DFT results

cubic ordered Mg$_{0.25}$Zn$_{0.75}$S (P$\bar{4}$3m) / Meep, on r2SCAN with the gap of HSE06 / efficiency η of a metalens zone (λ = 633 nm): 42.5 %
antiperovskite La$_3$AlN (Pm$\bar{3}$m) / r2SCAN meta-GGA / formation energy from the elements: -0.88 eV atom⁻¹
tetragonal Ga$_4$SnSb$_2$Se (I$\bar{4}$), start: r²SCAN, carriers: electrons / G0W0@r2SCAN, with spin-orbit coupling where it matters, at 300 K / DOS mass of electrons m$_{de}$ from G0W0 quasiparticle bands: 0.04 m0
hexagonal ordered InSe$_{0.75}$S$_{0.25}$ (P6$_3$mc) / r2SCAN+rVV10 / bulk modulus B$_0$: 29 GPa